Calculated properties

Mo2WTaN2 in P2_1/m, no. 11 (+3% uniaxial strain along [100]) was studied in r²SCAN, where its electronic density of states near the Fermi level (within about 0.4 eV) equals 0.314 states/eV per atom. Cu3YBa2O8 in P4/mmm, no. 123 (at 2 GPa) was studied in r²SCAN, where its electronic density of states near the Fermi level (within about 0.4 eV) equals 0.439 states/eV per atom. Within PW91, Mo2SiGe3 in Pm (at 15 GPa) is found to have an electronic density of states near the Fermi level (within about 0.4 eV) of 0.127 states/eV per atom. Nb2C in Pnma was studied in LDA, where its electronic density of states near the Fermi level (within about 0.4 eV) equals 0.458 states/eV per atom. Within PBEsol, GaIn5Sb6 in C2/m, no. 12 (at 0.5 GPa) is found to have an electronic density of states near the Fermi level (within about 0.4 eV) of 0.540 states/eV per atom. Within PBE, CuInO in C2/m, no. 12 is found to have an electronic density of states near the Fermi level (within about 0.4 eV) of 0.226 states/eV per atom. Within BLYP, CoIr7Hf4 in C2/m, no. 12 is found to have an electronic density of states near the Fermi level (within about 0.4 eV) of 0.976 states/eV per atom. V5B2Si in I4/mcm was studied in LDA, where its electronic density of states near the Fermi level (within about 0.4 eV) equals 0.495 states/eV per atom.